| crystal | symmetry | system | functional | remark | hole mass (harmonic mean over directions) [m_e] |
|---|---|---|---|---|---|
| SiGe$_{11}$ | C222 | - | r²SCAN | - | 0.069 |
| RbMgAs | P4/nmm | - | rSCAN | - | 0.650 |
| C4H10N2O4 | P212121 | -0.5% biaxial strain in the (001) plane | r2SCAN+D3(BJ) | - | 4.019 |
| CuSiO$_{3}$ | Pmma | - | mBEEF | not the ground state; doubtful | 2.175 |